Calculated properties

Formula  Case  Theory  Remark  Result
CH3CHO adsorbed at the (011) face of IrSi with Si termination (axis convention b < a < c)  -  detailed balance with unit sticking on RPBE//rev-vdW-DF2  the same calculation in rev-vdW-DF2 missed its lab check on binding energies  log₁₀ of the desorption rate coefficient in s⁻¹ at 200 °C 10.6; log₁₀ of the desorption rate coefficient in s⁻¹ at 300 °C 11.9; log₁₀ of the desorption rate coefficient in s⁻¹ at 400 °C 12.8
Si dangling bond (backed by three C) with added OH near the interface of SiO2 on the polar faces of 4H-SiC  0.8 Å from the SiO2/4H-SiC(0001) Si-face interface (interface 1), on the 4H-SiC side  HSE  one site in one model; the site was built around H, so may be tight; a lower structure may be missing; not checked against measurements  passivation reaction energy (negative if exothermic) exchanging atoms with O2 molecules and H2 molecules (Fermi level at mid-gap of 4H-SiC) -4.14 eV; passivation reaction energy (negative if exothermic) from H2O, releasing 1/2 H2 (Fermi level at mid-gap of 4H-SiC) -1.52 eV
bare Cu(111)  Al atom (bonded to 2 C and Cl, and to 3 Cu of the surface) of intact adsorbed AlMe2Cl, coverage 1.14 per nm²  r²SCAN ΔSCF on r²SCAN+rVV10 geometries  its lab check passed, but had no case like this; its calibration, in a metal, may not carry over  binding energy of the Al 2p3/2 photoemission line (zero at the Fermi level, calibrated using one measured line) 72.56 eV
gaseous In(OEt)⁺  doublet, cation of: ethoxoindium  ωB97X-D3(BJ)  -  net atomic charge of indium in the Hirshfeld scheme 0.76 e; Hirshfeld group charge q(OEt) 0.24 e; unpaired spin population on indium from Hirshfeld analysis 0.01; Hirshfeld spin on the OEt group 0.99
H2SO4-assisted hydrolysis of the Si–O bond in the SiO2 cluster model SiF3-OSi(OH)3 in aqueous solution  3 extra explicit H2O, [preassociated etchant] = 1 M, associative mechanism  ωB97M-V/SMD//B3LYP-D4  this method missed its lab check; the change with temperature is unreliable  largest free energy barrier at 80 °C measured from the reactants or any preceding minimum 57.8 kJ/mol; log10 of the Eyring rate constant per bond (s⁻¹) at 80 °C and 1 M preassociated etchant 4.3; largest free energy barrier at 160 °C measured from the reactants or any preceding minimum 74.4 kJ/mol; log10 of the Eyring rate constant per bond (s⁻¹) at 160 °C and 1 M preassociated etchant 4.0
reaction PbS2(g) → PbS(g) + S(g)  -  B2GP-PLYP-D3(BJ)//ωB97X-D3(BJ)  not checked against measurements  D_0 1.71 eV
α-cristobalite SiO2(101) with 4.9 single silanols per nm²  band of the O-H stretch of weakly hydrogen-bonded OH bonded to Si (one mode per cell) at the reacting site after the step O-H* + Hf(OMe)4 → O-Hf(OMe)3* + MeOH, 1.6 nm² cell  GGA-PBEsol  not checked against measurements; the product may have lower forms  infrared intensity per cell for polarization perpendicular to the surface 9.3 km/mol
wurtzite GaN co-doped with Ca (8.33% of cation sites) and Ti (8.33% of cation sites)  (0001) film, +2% epitaxial strain, one Ga40Ca4Ti4N48 SQS supercell  r²SCAN+rVV10  not checked against measurements  k_t^2 6.2 %